BaMnO3 (barium manganite) (space group P-6m2); r²SCAN; antiferromagnetic transition temperature: 178 K; magnetic ordering temperature in the mean-field approximation: 351 K; Curie–Weiss temperature: -364 K; magnon energy bandwidth: 67 meV; maximum magnon velocity: 19 km s⁻¹; minimum magnon velocity v_min: 14 km s⁻¹; vs experiment: BaMnO3 (2H): Néel temperature 59 K